Calculated properties

Crystal	Symmetry	Case	Theory	Result
NiCo₃S₄	C2	-	r2SCAN	density 4.34 g/cm³; cohesive energy 4.31 eV/atom
Hf₂NbN₂	I4/mmm	-	r2SCAN	density 11.93 g/cm³; cohesive energy 7.21 eV/atom; states at Fermi level 0.37 per eV per atom
ScNbN₂	P6₃/mmc	-	r2SCAN	density 6.38 g/cm³; energy above competing phases -116 meV/atom; cohesive energy 6.88 eV/atom
Sc3NiPt3	R-3	-	r2SCAN	density 10.93 g/cm³; energy above competing phases 72 meV/atom; cohesive energy 5.89 eV/atom; states at Fermi level 0.48 per eV per atom
ThNiSn	Pnma	non-spin-polarized	r2SCAN	density 10.34 g/cm³; cohesive energy 5.21 eV/atom; states at Fermi level 0.363 per eV per atom
Nb3Al2C	P4132	-	r2SCAN+rVV10	density 6.44 g/cm³; energy above competing phases -24 meV/atom; cohesive energy 6.48 eV/atom; states at Fermi level 0.29 per eV per atom
RbRh₂VTe₆	P-31m	-	r2SCAN+rVV10	density 5.60 g/cm³; energy above competing phases 93 meV/atom; cohesive energy 3.77 eV/atom; states at Fermi level 0.43 per eV per atom
LiTlZn₂O₄	I-42m	-	r2SCAN	density 6.66 g/cm³; cohesive energy 3.68 eV/atom
CrReO₄	C2/m	-	r2SCAN+rVV10	density 8.24 g/cm³; energy above competing phases -13 meV/atom; cohesive energy 5.92 eV/atom; states at Fermi level 0.10 per eV per atom
GdUPt₂	Amm2	-	r2SCAN	density 14.37 g/cm³; energy above competing phases -4 meV/atom; cohesive energy 6.28 eV/atom; states at Fermi level 0.86 per eV per atom
Na5Fe6Ge2As4	Cm	-	r2SCAN	density 4.41 g/cm³; energy above competing phases 112 meV/atom; cohesive energy 3.32 eV/atom; states at Fermi level 0.22 per eV per atom
YNi₃Pt₂	P6/mmm	-	r2SCAN	density 11.82 g/cm³; energy above competing phases 57 meV/atom; cohesive energy 5.46 eV/atom; states at Fermi level 0.67 per eV per atom